Simulation summary

A vacancy of Mg next to interstitial H in MgO [Fm-3m] (charge +1, spin 1, about Cs symmetry, nucleus: Mg with 6 O at 2.00 to 2.23 Å, 4.81 Å from the atom with the most spin) was studied in PBEsol on HSE06 geometries (remark: HSE06, which gave the structure, may spread the hole too far), where its C_Q(²⁵Mg) equals 1.71 MHz and its ∫(ρ↑ − ρ↓) dV over the atom's Voronoi cell equals 0.004 electrons. Mg on C's site in C [Fd-3m] (charge 0, spin 1, about C3v symmetry, nucleus: Mg with 12 C at 1.83 to 2.56 Å, part of the defect, 1.86 Å from the atom with the most spin) was studied in DD-PBE0 on HSE06 geometries, where its C_Q(²⁵Mg) equals -29.3 MHz and its ∫(ρ↑ − ρ↓) dV over the atom's Voronoi cell equals 0.126 electrons. The point defect Mg_Ga in wurtzite GaN (charge 0, spin 1/2, about C1 symmetry, nucleus: Mg with 4 N at 2.03 to 2.05 Å, part of the defect, 2.05 Å from the atom with the most spin) was studied in DD-PBE0 on HSE06 geometries (remark: may not be the lowest state of this charge; the cell is far too small for this state), where its C_Q(²⁵Mg) equals -1.26 MHz and its ∫(ρ↑ − ρ↓) dV over the atom's Voronoi cell equals 0.001 electrons. Within r2SCAN on HSE06 geometries, the (Mg_In + F_O) complex in bixbyite In₂O₃ (charge +1, spin 1/2, on the In site with 6 O at a mean 2.18 Å, about C1 symmetry, nucleus: Mg with 5 O at 2.07 to 2.22 Å and 1 F at 2.14 Å, part of the defect, 2.22 Å from the atom with the most spin) is found to have a C_Q(²⁵Mg) of 6.51 MHz and a ∫(ρ↑ − ρ↓) dV over the atom's Voronoi cell of -0.004 electrons.